[ωB97X-D3(BJ)] intermediate of the gas-phase ligand exchange Al(CH3)2Cl + Al(N(CH3)2)3 → Al(N(CH3)2)(CH3)2 + Al(N(CH3)2)2Cl, singlet spin state, old bonds retained alongside the new: ΔS with respect to the free reactants at 298 K and 1 bar = -195.8 J/(mol K), Hirshfeld partial charge summed over the first reactant's atoms = -0.03 e